First-principles data

r²SCAN gives YSc4GaN6 in No. 8 a ⟨d⟩ from the Ga site to its 6 NNs of 2.263 Å.